Simulation summary

PET-OMat-S (machine-learned potential) predicts that Bi2 Cs1 K1 Zn2 in P-3m1, No. 164 (remark: without LO-TO splitting) has a top zone-centre optical mode of 152 cm-1.
GGA-PBEsol gives Mo2N in P42/mnm (on the lattice of V2N) a D(E) averaged from about 0.2 eV below to about 0.2 eV above E_F of 0.580 states/eV per atom.
LAK predicts that TiPtSn in P63/mmc has a formation enthalpy of -0.57 eV/atom.
TM gives Fe1 Mn3 Nb4 in Pmmm, No. 47 (ε_biax = +1.6% in the (010) plane) a magnetic moment per atom of 0.10 Bohr magnetons per atom.